Computed values

formula	symmetry	system	observed	theory	remark	result
ScPd₅Ge₂	No. 71	-	-	PBEsol	doubtful	c lattice constant 9.967 Å
B4NP2As	Pm	-	-	LDA	doubtful: it includes the strain energy of another functional's geometry	ΔE_f -0.27 eV per atom
C3H6N8O6	P-1	at 2 GPa	-	r²SCAN+D3(BJ)	without LO-TO splitting	highest optical phonon frequency at Γ 3588 cm-1
CoTi₂Te₄	No. 12	-	-	r2SCAN	-	ΔE_f -0.57 eV per atom
Ni₂Te	No. 194	-	-	r2SCAN	-	ΔE_f 0.09 eV per atom
NaInCr₂O₈	No. 12	-	-	PBEsol	-	ΔE_f -1.83 eV per atom
HgB₄O₇	No. 63	-	-	PBEsol	-	S-wave velocity of the polycrystalline material 4.172 km s⁻¹; θ_D^el 682.8 K
coesite (SiO₂)	-	(010) in-plane biaxial strain of -0.8%	unstrained SiO2 (phase not stated): band gap 9.0 eV (indirect)	GW (G0W0@r²SCAN)	-	theoretical energy band gap 9.03 eV